DFT results

At the DFT-r2SCAN level, GaAlAs2:Se (P-4m2, [Se] = 3.4×10²⁰ cm⁻³, 1.56% of As sites) (atomically ordered alloy, neutral dopants on a regular lattice, r2SCAN cell of the dopant-free crystal, SOC off) (remark: not checked against measurements) shows a shift on doping of the lowest level into which the conduction band edge splits of -0.089 eV, a spectral weight of the lowest level into which the conduction band edge splits of 39 %, a shift on doping of the second-lowest level into which the conduction band edge splits of -0.023 eV, a spectral weight of the second-lowest level into which the conduction band edge splits of 50 %, a shift on doping of the third-lowest level into which the conduction band edge splits of 0.040 eV and a spectral weight of the third-lowest level into which the conduction band edge splits of 9 %.

At the LAK on r²SCAN geometries level, 3C-SiC:Cd (F-43m, [Cd] = 1.5×10²¹ cm⁻³, 3.12% of C sites) (regularly spaced neutral dopants, constrained to the pristine r2SCAN cell, no SO coupling) (remark: not checked against measurements; its carriers are neither clearly free nor bound; the conduction band edge is ill-defined) shows a shift on doping of the lowest level into which the conduction band edge splits (minority spin) of -0.254 eV, a spectral weight of the lowest level into which the conduction band edge splits (minority spin) of 27 %, a shift on doping of the second-lowest level into which the conduction band edge splits (minority spin) of 0.232 eV and a spectral weight of the second-lowest level into which the conduction band edge splits (minority spin) of 63 %.

According to LAK on r²SCAN geometries, ZnO (hexagonal, P63mc) with 2.78% Tl occupancy on the Zn site (1.2×10²¹ cm⁻³) (regularly spaced neutral dopants, constrained to the pristine r2SCAN cell, no SO coupling) (remark: not checked against measurements; its carriers are neither clearly free nor bound; the conduction band edge is ill-defined) has a shift on doping of the lowest level into which the conduction band edge splits (majority spin) of -0.563 eV, a spectral weight of the lowest level into which the conduction band edge splits (majority spin) of 72 %, a shift on doping of the second-lowest level into which the conduction band edge splits (majority spin) of 0.981 eV and a spectral weight of the second-lowest level into which the conduction band edge splits (majority spin) of 27 %.

According to TASK on r²SCAN+rVV10 geometries, 2H-MoTe2 (space group P63/mmc) with Br replacing 1.56% of the Te atoms (4.1×10²⁰ cm⁻³) (bulk layered material, dopants in the neutral charge state, periodically repeated, pristine-host r2SCAN+rVV10 cell, 3m point symmetry at the dopant site, without SOC) (remark: not checked against measurements; another form is close in energy, and other methods may prefer it; the conduction band edge is ill-defined) has a shift on doping of the lowest level into which the conduction band edge splits (majority spin) of -0.096 eV, a spectral weight of the lowest level into which the conduction band edge splits (majority spin) of 35 %, a shift on doping of the second-lowest level into which the conduction band edge splits (majority spin) of -0.032 eV, a spectral weight of the second-lowest level into which the conduction band edge splits (majority spin) of 50 %, a shift on doping of the third-lowest level into which the conduction band edge splits (majority spin) of 0.112 eV and a spectral weight of the third-lowest level into which the conduction band edge splits (majority spin) of 9 %.

According to LAK on r²SCAN geometries, InAlP2:Si (P-4m2, [Si] = 3.4×10²⁰ cm⁻³, 3.12% of In sites) (atomically ordered alloy, neutral dopants on a regular lattice, r2SCAN cell of the dopant-free crystal, SOC off) (remark: not checked against measurements) has a shift on doping of the lowest level into which the conduction band edge splits of -0.076 eV, a spectral weight of the lowest level into which the conduction band edge splits of 89 %, a shift on doping of the second-lowest level into which the conduction band edge splits of 0.440 eV and a spectral weight of the second-lowest level into which the conduction band edge splits of 9 %.

At the LAK on r²SCAN geometries level, O-doped AlAs (F-43m, 3.4×10²⁰ cm⁻³, 1.56% of As sites substituted) (ordered neutral dopants, r2SCAN lattice parameters of the pristine host, site symmetry 3m, spin-orbit coupling neglected) (remark: not checked against measurements) shows a shift on doping of the lowest level into which the conduction band edge splits (minority spin) of 0.011 eV, a spectral weight of the lowest level into which the conduction band edge splits (minority spin) of 66 %, a shift on doping of the second-lowest level into which the conduction band edge splits (minority spin) of 0.119 eV and a spectral weight of the second-lowest level into which the conduction band edge splits (minority spin) of 27 %.

At the TASK on r²SCAN geometries level, bulk GaSb (F-43m) in which C substitutes for 6.25% of the Sb (N_C = 1.1×10²¹ cm⁻³) (periodic dopant array, charge state q = 0, cell fixed to the undoped r2SCAN+rVV10 lattice, no SOC) (remark: not checked against measurements) shows a shift on doping of the lowest level into which the conduction band edge splits of -0.479 eV, a spectral weight of the lowest level into which the conduction band edge splits of 80 %, a shift on doping of the second-lowest level into which the conduction band edge splits of 1.546 eV and a spectral weight of the second-lowest level into which the conduction band edge splits of 11 %.